First-principles data

CaMgN12 (F222, No. 22) | DFT (r2SCAN) (remark: doubtful: the cell and its end members may not have kept one structure) | alloy formation enthalpy from the Fddd parent compounds CaN6 and MgN6 22.93 meV atom⁻¹